Simulation summary

Sn4Au (space group I4_1/a, No. 88)
functional: DFT-LDA
remark: doubtful: it includes the strain energy of another functional's geometry
relative energy E_rel (reference: Ccce structure): 49.40 meV atom⁻¹